DFT results

## reaction Cu(hfac)(vtms)* → Cu(CF3C(O)CC(CF3)O)(vtms)* + H* on Al-terminated θ-CuAl2(001) precovered with 15.9 Al per nm², 1.83 nm² cell, hfac: hexafluoroacetylacetonate, vtms: vinyltrimethylsilane, SiC5H12
r²SCAN+rVV10//rev-vdW-DF2 results
remark: the same calculation in rev-vdW-DF2 missed its lab check on clean surfaces' barriers; the barrier may be far too high, as the path may not begin at the reactant's lowest pose; the clean surface was searched harder than the layer
energy of the transition state less that on the clean surface, both relative to the gas: 1.28 eV